Computed values

- orthorhombic calcium zirconium oxide: r2SCAN K_0 164 GPa; vs measured: bulk modulus = 154 GPa
- CsAuC2 [#131]: r2SCAN K_0 30 GPa
- ordered Rb1.5KLi0.5Sb [#166]: PET-OMat-S+D3(BJ) (machine-learned potential) K_0 14 GPa
- ordered Cs1.5K0.5PdH2 [#38]: PBEsol K_0 15 GPa
- Sr2RuZrO6 [P4/mmm]: SevenNet-l3i5 (machine-learned potential) K_0 161 GPa
- MnNi3Al2 [#123]: SevenNet-l3i5 (machine-learned potential) K_0 123 GPa
- V3PbC [#63]: PET-OMAD-S (machine-learned potential) K_0 144 GPa
- Lu5TiZn6 [#71]: MACE-MPA-0 (machine-learned potential) K_0 63 GPa
- Ag5Zn3 [#65]: MACE-MPA-0 (machine-learned potential) K_0 78 GPa
- BaCrPO6 [#149]: r2SCAN K_0 126 GPa
- SrLiSb [#194]: r2SCAN K_0 36 GPa
- In4C3 [R-3m]: r2SCAN K_0 108 GPa
- Cd7Cu [#69], constrained to the Ag7Cu lattice: PBEsol K_0 174 GPa
- La3Cd2Sn4 [#12]: PBEsol K_0 56 GPa
- NbSn2 [#70], constrained to the WSn2 lattice: r2SCAN K_0 145 GPa
- Ti2Ni4ZnAl [#164]: r2SCAN K_0 169 GPa
- TiNi2Pt [#123]: r2SCAN K_0 227 GPa
- Ru3Pt2Ag [#8]: PET-OMAD-S (machine-learned potential) K_0 250 GPa
- Fe9Co2Mn [#123]: r2SCAN K_0 177 GPa
- NiFeCo6 [Cmmm]: r2SCAN K_0 207 GPa
- CeYLi4In2 [P4/mmm]: MACE-MPA-0 (machine-learned potential) K_0 47 GPa
- SnGe8Si3 [P3m1]: PET-MAD-S 1.6 (machine-learned potential) K_0 65 GPa
- Ni5Al6 [#71]: PET-OMat-S (machine-learned potential) K_0 141 GPa
- C32H26N2O4 [P-1]: SevenNet-0+D3(BJ) (machine-learned potential) (remark: doubtful: it relaxed to a cell whose proportions differ from the given one's by over 8%) K_0 18 GPa
- ScPtAgAl [#216]: PBEsol K_0 141 GPa
- ScGaInYN4 [Pm]: r2SCAN K_0 140 GPa
- Cu2GaTiS4 [#82]: MACE-MPA-0 (machine-learned potential) K_0 72 GPa
- TiCu3 [#221]: MACE-MPA-0 (machine-learned potential) K_0 112 GPa
- AgScSe2 [#84]: HSE06 K_0 8 GPa
- Sc6P2SbAs3 [Cm]: PET-OMat-S (machine-learned potential) K_0 83 GPa
- V3In [P4/mmm]: MACE-MPA-0 (machine-learned potential) K_0 138 GPa
- BiNbO4 [C2/c]: SevenNet-l3i5 (machine-learned potential) K_0 101 GPa